{"compound": "V2AlO6", "space_group": "C2/m", "method": "SevenNet-l3i5 (machine-learned potential)", "remark": "doubtful: it relaxed to a cell whose proportions differ from the given one's by over 8%", "Hill shear modulus [GPa]": 17.86, "Young's modulus (Voigt–Reuss–Hill average) [GPa]": 42.99, "Poisson's ratio (Voigt–Reuss–Hill average)": 0.204, "polycrystalline longitudinal elastic wave velocity vl [km/s]": 3.974, "transverse sound velocity vt of the polycrystalline aggregate [km/s]": 2.424, "θD^el [K]": 333.5}
{"compound": "Mg2Cd3S4Te", "space_group": "R3m", "method": "PET-OMat-S (machine-learned potential)", "Hill shear modulus [GPa]": 16.13, "Young's modulus (Voigt–Reuss–Hill average) [GPa]": 43.49, "C11 [GPa]": 74.09, "C12 [GPa]": 36.03, "C13 [GPa]": 31.98, "C33 [GPa]": 82.63}